Computed values

Crystal & Space group & System & Theory & Remark & Result \\
\hline
C14 Be2V & P63/mmc & - & r2SCAN+D3(BJ)-ATM & - & theoretical band gap 0.00 eV \\
RbK2InCl4 & No. 10 & -0.75% (001) biaxial strain & DFT-r2SCAN & - & strain energy per atom 0.232 meV per atom; average of the two in-plane principal stresses (tension taken as positive) -0.156 GPa \\
InGaAlBSb4 & No. 16 & - & SCAN+rVV10 & doubtful: it includes the strain energy of another functional's geometry & formation enthalpy 0.10 eV/atom \\
Au2ZnSiS4 & No. 31 & - & DFT-PBEsol & - & formation enthalpy -0.37 eV/atom \\